Simulation summary

- CaPb7Zr4Ti4O24(001) (Fmm2): DFT (r2SCAN) surface formation energy 0.74 J m⁻²
- Zr(HPO4)2 (I41cd): DFT (r2SCAN) total magnetic moment per atom 0.00 Bohr magnetons per atom